Simulation summary

compound	space group	method	mean nearest-neighbour (NN) distance of niobium for a coordination number of 6 [Å]	mean nearest-neighbour (NN) distance of titanium for a coordination number of 6 [Å]
N6NbTi2Zr3	C2/m	r²SCAN	2.272	2.207